Task: estimate the HSE result for a complex of a missing aluminum atom and gallium on the aluminum site in wurtzite aluminum nitride (charge -2, spin 1/2, about Cs symmetry, nucleus: N with 2 Al at 1.86 Å and 1 Ga at 1.92 Å, with the most spin).
Answer: ¹⁴N principal hyperfine coupling constant (smallest in magnitude) -3.82 MHz, ¹⁴N A-tensor eigenvalue of intermediate magnitude -4.50 MHz, largest-magnitude principal value of the ¹⁴N hyperfine tensor 108 MHz and part of the ¹⁴N hyperfine constant a$_{iso}$ due to core-electron spin polarization -37.4 MHz